| Crystal | Case | Functional | Remark | Monolayer thickness (from the uncoated surface's top atom to the molecules', not counting H) [Å] |
|---|---|---|---|---|
| bare β-Ga2O3(010) | ordered monolayer of the phosphonic acid C18H39O3P (R-PO(OH)2 → RPO3H* + H*, R = octadecyl, H* on a surface anion), 1.46 molecules per nm², 1 per cell | rev-vdW-DF2 | this kind of calculation missed its lab check; protons moved, so the layer isn't quite the equation's product | 7.5 |
| clean TiN(100) surface | ordered monolayer of the carboxylic acid C12H22O2 (R-COOH → RCOO* + ½ H2, R = undec-10-enyl), grafting density 3.2 molecules/nm², 2 per simulation cell | rev-vdW-DF2 | this kind of calculation missed its lab check | 11.1 |
| unmodified rhodium (111) | ordered monolayer of the phosphonic acid C10H6F17O3P (R-PO(OH)2 → RPO3H* + ½ H2, R = 1H,1H,2H,2H-perfluorodecyl), grafting density 2.3 molecules/nm², 1 per simulation cell | rev-vdW-DF2 | this kind of calculation missed its lab check | 11.9 |
| bare Pt(111) | ordered monolayer of the carboxylic acid C7HF5O2 (R-COOH → RCOO* + ½ H2, R = pentafluorophenyl), 3.75 molecules per nm², 2 per cell | rev-vdW-DF2 | this kind of calculation missed its lab check | 8.3 |
| clean RuO2(110) surface | ordered monolayer of the amine C6H7N (R-NH2 → RNH2*, R = phenyl), grafting density 3.4 molecules/nm², 2 per simulation cell | rev-vdW-DF2 | this kind of calculation missed its lab check; r2SCAN+rVV10's magnetism here may be an artefact; without spin, though the layer may be magnetic | 3.8 |
| unmodified silver (111) | ordered monolayer of the sulfonic acid C12H26O3S (R-SO3H → RSO3* + ½ H2, R = dodecyl), grafting density 3.47 molecules/nm², 1 per simulation cell | rev-vdW-DF2 | this kind of calculation missed its lab check | 12.7 |
| clean GaN(10-10) surface | ordered monolayer of the thiol C6HF5S (R-SH → RS* + H*, R = pentafluorophenyl, H* on a surface anion), grafting density 4.06 molecules/nm², 2 per simulation cell | rev-vdW-DF2 | this kind of calculation missed its lab check | 7.2 |
| unmodified copper (100) | ordered monolayer of the alcohol C10H5F17O (R-OH → RO* + ½ H2, R = 1H,1H,2H,2H-perfluorodecyl), grafting density 2.25 molecules/nm², 1 per simulation cell | rev-vdW-DF2 | this kind of calculation missed its lab check | 10.0 |